| Formula | Symmetry | Case | lab value | Functional | Remark | Result |
|---|---|---|---|---|---|---|
| Ni2AgCuIn2 (11-20) surface | P3m1 | 4.3 Å film | - | MACE-MPA-0 (machine-learned potential) | - | surface energy per unit area 0.76 J/m2 |
| Fe2RhAu (100) surface | I4/mmm | 7.6 Å film | - | PET-OMat-S (machine-learned potential) | - | surface energy per unit area 1.93 J/m2 |
| YTi2Rh2 (100) surface | I4/mmm | 8.4 Å film | - | optB86b-vdW | doubtful: it includes the strain energy of another functional's geometry | surface energy per unit area 1.93 J/m2 |
| InAl2GaP2Sb2 | P1 | - | - | HSE06 hybrid DFT | - | directionally averaged hole effective mass (harmonic mean) 0.216 m₀ |
| Rh8Ni | I4/mmm | (110) surface, 22.5 Å film | - | HSE06 hybrid DFT | doubtful: it includes the strain energy of another functional's geometry | surface energy per unit area 2.58 J/m2 |
| zinc metasilicate (ZnSiO3) | Ibam | Te on the Si site (Te_Si), 1 in 8 | - | r2SCAN meta-GGA | - | computed widest band gap in the vicinity of the Fermi level 4.048 eV; computed energy separation between the highest filled and lowest empty states 4.048 eV |
| Zr2TiPtS8 | P2/m | - | - | rev-vdW-DF2 | - | lowest photon energy hν with α ≥ 10 μm⁻¹ 1.089 eV; reflectance R at λ = 589 nm 44.99 %; real refractive index (589 nm) 3.901; 589 nm extinction coefficient 2.085; real refractive index (193 nm) 1.887; 193 nm extinction coefficient 1.914 |
| Nb13Rh3 | Amm2 | - | - | DFT (PBEsol) | - | density of states within about 0.4 eV of the Fermi energy 0.824 states/eV per atom |
| Cs2PbF6 (11-20) surface | P-3m1 | 6.4 Å film | - | HSEsol | - | computed Eg^dir 5.957 eV |
| BiInTe3 | P2_1/m | isolated sheet, 1 layer | - | r2SCAN meta-GGA | - | electron affinity (EA) 4.59 eV |
| cadmium diarsenide (CdAs2) | I4_122 | - | band gap = 1.0 eV (tetragonal) | DD-RSH-CAM | - | computed widest band gap in the vicinity of the Fermi level 0.928 eV; computed energy separation between the highest filled and lowest empty states 0.928 eV |
| Rh2NiSn | Fm-3m | (110) surface, 4.3 Å film | - | HSE06 hybrid DFT | doubtful: it includes the strain energy of another functional's geometry | surface energy per unit area 1.33 J/m2 |
| β-KP2SbSe6 | P2_1 | - | - | HSE06 hybrid DFT | - | computed widest band gap in the vicinity of the Fermi level 2.713 eV; computed energy separation between the highest filled and lowest empty states 2.713 eV |
| La3Fe2Sn7 | P2/m | Ca substituting for La (next to 4 Fe and 10 Sn), 1 in 6 | - | WC | doubtful: it includes the strain energy of another functional's geometry | substitutional energy 0.66 eV |
| vanadium(IV) selenide (VSe2) | R3m | - | - | LDA+SOC | - | density of states within about 0.2 eV of the Fermi energy 0.719 states/eV per atom; maximum local spin moment 0.665 μ_B; magnitude of the largest atomic orbital magnetic moment 0.006 μ_B |
| Co2AsO4Cl | P2_1/m | Mo on the As site (Mo_As), 1 in 4 | - | vdW-DF-cx | - | computed energy separation between the highest filled and lowest empty states 0.000 eV |
| Sc2RuAgC | P4/mmm | Au substituting for Ru, 1 in 6 | - | DFT-LDA | - | density of states within about 0.4 eV of the Fermi energy 0.495 states/eV per atom |
| Cd3ZnS3Te | P3m1 | neutral Te-on-S antisite defect (Te_S) (next to 4 Cd), 32-atom cell, from the pure elements | - | optB88-vdW | doubtful: it includes the strain energy of another functional's geometry | energy of formation 1.17 eV |
| MgNiSi | Pnma | - | - | r2SCAN+rVV10 | - | heat of formation -0.43 eV/atom |
| sillimanite (Al2SiO5) | - | C on the O site (C_O) (next to 1 Al and 1 Si), 1 in 20 | - | r2SCAN meta-GGA | - | net spin magnetisation per cell 2 μ_B; maximum local spin moment 0.968 μ_B |
| Ti2Ta (10-11) surface | P6/mmm | 11.3 Å film | - | rev-vdW-DF2 | doubtful: a label or description may not fit the structure that was computed | work function Φ 4.58 eV |
| Sr2BiF2 | I4/mmm | - | - | PET-MAD-S 1.6 (machine-learned potential) | - | single-crystal elastic constant C44 26.54 GPa; Poisson's ratio νH in the Hill approximation 0.296; vL (polycrystal) 3.552 km s⁻¹; vt (polycrystal) 1.912 km s⁻¹; Debye characteristic temperature from elastic data 221.5 K |
| In2PAs | Pmn2_1 | Zn on the In site (Zn_In) (next to 4 As), 1 in 16 | - | SG4 | doubtful | substitutional energy 0.46 eV |
| SnGe3 | Pmm2 | (110) surface, 10.6 Å film, hydrogen-capped | - | DFT (PBEsol) | - | computed E_gap 0.82 eV |